Formula & Symmetry & Case & Method & Remark & Result \\
\hline
non-crystalline W$_{36}$Si$_{24}$N$_{40}$ & - & melted and then quenched & r²SCAN on PBEsol geometries & a learned potential made the glass & density of states at the Fermi level 0.28 states/(eV atom) \\
a-InGaZnO (In:Ga:Zn = 4:2:3) & - & In atom (bonded to 6 O at 2.09 to 2.47 Å), quenched sample no. 3, free of defects & HSE06 on r²SCAN geometries & such values missed their lab check, which had only other elements; a learned potential made the glass & quadrupole coupling C_Q of ¹¹⁵In -248 MHz \\
NiSi(111) slab, Ni/Si-terminated, with adsorbed atomic I & - & - & rev-vdW-DF2 & - & zero-point energy change on adsorption 0.01 eV; net Bader charge on the adsorbate -0.45 e; work function change on adsorption (one adsorbate per 1.16 nm²) 0.08 eV; highest harmonic wavenumber of the adsorbate 136 cm-1 \\
dissociation of aqueous [ReO$_3$Cl(H$_2$O)$_2$] into H⁺ and [ReO$_3$Cl(OH)(H$_2$O)]⁻ & - & - & ωB97M-V/C-PCM//B3LYP-D4 with no outer waters and a literature proton hydration energy & the same calculation in ωB97M-V/SMD missed its lab check & pKa at 25 °C -3.2 \\
amorphous SiO$_2$ with an amorphous HfO$_2$ overlayer (model #2) & - & O atom (bonded to 1 Si at 1.65 Å and 2 Hf at 2.01 to 2.28 Å; 0.5 Å into the amorphous HfO2 from the interface) in a stack & r²SCAN ΔSCF on HSE06 geometries & atoms' shifts narrowly missed their lab check; one small model of the interface & core-level O 1s binding-energy shift (relative to the mean line inside the amorphous HfO2) 1.27 eV \\
copper dialuminide & I4/mcm, No. 140 & vacancy-mediated migration of Au, replacing aluminum, with an aluminum-site vacancy as its partner & optB86b-vdW on r²SCAN geometries & not checked against measurements; an upper bound; activation energies built on it missed their lab check & migration barrier (along [001]) 0.40 eV; upper bound on the migration barrier (within the (110) plane) 0.62 eV; upper bound on the migration barrier (in all three dimensions) 0.76 eV; top of the highest hop in which the guest moves (above the lowest guest-vacancy pair) 0.37 eV \\
amorphous In-Ga-Zn oxide (In:Ga:Zn = 2:1:1) & - & O atom (bonded to 1 In, 1 Ga and 1 Zn; 3.95 Å from the defect) at interstitial H (charge -1; as H on metal; nearest metals Zn at 1.6 Å, Ga at 1.8 Å, In at 3.0 Å, In at 3.2 Å and Zn at 3.3 Å) & r2SCAN meta-GGA & such values missed their lab check; a learned potential made the glass; usually not the lowest form at this charge; the sign means little, as η is near 1 & quadrupole coupling C_Q of ¹⁷O -5.00 MHz; field-gradient asymmetry η 0.96 \\
I-transfer step from adsorbed AlI$_3$ to the Mo(321) surface, AlI$_3$* → AlI$_2$* + I* & - & - & r²SCAN+rVV10//rev-vdW-DF2 & the same calculation in rev-vdW-DF2 missed its lab check; it probably has a faster way to split; no saddle, as the path falls straight to the products; a reactant or product has no intact minimum; further bonds break past the saddle & energy of the proposed path's top relative to the gas-phase reactant -5.58 eV \\
interstitial O in amorphous In-Ga-Zn oxide (In:Ga:Zn = 1:3:2) & - & at a site where it rests at charge 0 as a peroxide ion, with O bonded to Ga at 1.92 Å, Zn at 2.12 Å, and O bonded to Ga at 1.89 Å, Zn at 2.00 Å & r2SCAN meta-GGA & a learned potential made the glass; not checked against measurements, and a related check on crystals missed; one site in one model & transition level above valence band (0/-2) 0.72 eV \\
(3-aminopropyl)triethoxysilane adsorbed on Si(100)-(2×1), with one OH and one H on each dimer, and every OH on the same side of the row & - & undissociated, 0.42 molecules/nm² & RPBE-D3//r²SCAN+rVV10 & not checked against measurements & adsorption energy (negative if bound) -1.28 eV \\
HCOOH(ads) → CHOH(ads) + O(ads) on Rh(111) at a CO precoverage of 6.0 nm⁻² & - & 1.01 nm² surface supercell & rev-vdW-DF2 & - & O-C distance in the transition state (breaking bond) 2.03 Å; magnitude of the transition state's imaginary frequency (rigid slab) 347 cm-1; net Bader charge on the adsorbate in the transition state -0.38 e; zero-point correction to the forward barrier -0.07 eV \\
InAs (F-43m) with Sn on 3.7% of the In sites (6.6×10²⁰ cm⁻³) & - & periodic array of neutral dopants, at the undoped r2SCAN+rVV10 lattice, no spin-orbit coupling & r2SCAN meta-GGA & the same calculation in HSE06 missed its lab check & calculated change in the band gap (undoped host with as many electrons in jellium) -0.009 eV \\
magnesium- and molybdenum-codoped wurtzite AlN, with 25% and 8.33% of cation sites occupied, respectively & - & zero external stress, random alloy modelled by one Al$_{32}$Mg$_{12}$Mo$_4$N$_{48}$ SQS & r²SCAN+rVV10 & - & density 3.417 g/cm³ \\
YAl$_2$Si$_2$ & P$\bar{3}$m1, No. 164 & r2SCAN-optimized geometry & r²SCAN with spin–orbit coupling & - & mean Fermi velocity 8.03 ×10⁵ m/s \\
α-cristobalite SiO$_2$(101) with 4.9 Q3 silanols per nm² before adsorption, after taking up 4.9 HF per nm² & - & reaction HF(g) → HF(surface, split or whole), surface unit cell of 1.63 nm² & r²SCAN+rVV10 & not checked against measurements & mean reaction energy (from zero up to this coverage) -0.88 eV; mean reaction energy (from 3.7 per nm² up to this coverage) -0.70 eV \\
surface reaction cyclo[C(CH$_2$CH$_3$)CH$_2$CH$_2$CH$_2$CH$_2$](ads) → cyclo[C(CH$_2$CH$_3$)CH$_2$CH$_2$CH$_2$CH](ads) + H(ads) on NiAl(110) with mixed Al/Ni termination & - & - & RPBE//rev-vdW-DF2 & - & activation barrier from the adsorbed reactant 0.21 eV \\
antipolar orthorhombic (Pbca) ZrO$_2$ doped with 3.12 cat.% Ba, charge-compensated by oxygen vacancies on 1.56% of the O sites & - & in-plane lattice fixed to the polar phase's (111) plane at +1% biaxial strain, most stable orientation of this phase, one Zr$_{31}$BaO$_{63}$ special quasirandom structure & r²SCAN+rVV10 & not checked against measurements & energy relative to the polar Pca21 film -7.2 meV per formula unit \\
a-InZnO (In:Zn = 1:5) & - & O atom (bonded to 4 Zn; 2.96 Å from the defect) at interstitial H (charge -1; as a hydroxyl; nearest metals Zn at 2.4 Å, Zn at 2.4 Å, Zn at 2.6 Å, Zn at 2.8 Å and Zn at 2.9 Å) & HSE06 on r²SCAN geometries & such values missed their lab check; a learned potential made the glass; it may ionize in a larger cell; metals trap two of the electrons, and in HSE06 such forms are almost never as stable as charge +1; includes a lasting rearrangement of the glass; the sign means little, as η is near 1 & quadrupole coupling C_Q of ¹⁷O 1.67 MHz \\
the gas-phase dissociation SiH2(vinyl)⁺ → SiH(vinyl)⁺ + H & - & - & ωB97M-V//ωB97X-D3(BJ) & not checked against measurements & dissociation energy at 0 K 3.91 eV \\
a-InGaZnO (In:Ga:Zn = 1:3:6) & - & O atom (bonded to 2 Ga and 2 Zn at 1.83 to 2.21 Å), quenched sample no. 2, free of defects & r²SCAN with semicore states & such values missed their lab check; a learned potential made the glass & quadrupole coupling C_Q of ¹⁷O -3.06 MHz \\
clean W(110) & - & W(CO)6 adsorbed, 1.13 nm² surface unit cell & transition-state theory on r²SCAN+rVV10 & the adsorbed molecule has a nearly broken bond & Arrhenius activation energy of molecular desorption (250 °C) 5.59 eV; log10 of the prefactor of molecular desorption in s⁻¹ (250 °C) 19.9; log10 of the rate constant of molecular desorption in s⁻¹ (150 °C) -46.7; log10 of the rate constant of molecular desorption in s⁻¹ (250 °C) -33.9; log10 of the rate constant of molecular desorption in s⁻¹ (350 °C) -25.3; log10 of the rate constant of molecular desorption in s⁻¹ (450 °C) -19.1 \\
P in place of one Al atom 2.1 Å below the Al/Ru-terminated RuAl(110) surface & - & - & r²SCAN+rVV10 on rescaled rev-vdW-DF2 geometries & the same calculation in rev-vdW-DF2 missed its lab check on pure metals; the slab may have a lower magnetic state & substitution energy (P taken from gaseous PH3 minus 3/2 H2, Al returned to solid Al) -0.30 eV; segregation energy (from the like site 4.2 Å deep, negative if this site is favored) 0.01 eV \\
clean Ru(0001) & - & RuO4 adsorbed on a full inhibitor layer of ethanethiol (bound by EtSH → C2H5S* + ½ H2; 6.3 per nm²), less one molecule per cell,, 1.57 nm² surface unit cell & r²SCAN+rVV10 & the inhibitors move aside, over an unknown barrier & shortest distance from the molecule's O to the surface's Ru 1.94 Å; height of the precursor's Ru above the undisturbed layer's top heavy atom -1.8 Å; net Bader charge of the adsorbed molecule -1.57 e \\
the gas-phase abstraction GeCl4 + SiCl3 → GeCl3 + SiCl4 & - & - & r²SCAN-D4//ωB97X-D3(BJ) & the same calculation in ωB97M-V missed its lab check on activation energies & activation enthalpy at 298 K (from separated reactants, doublet path) 6.2 kJ/mol \\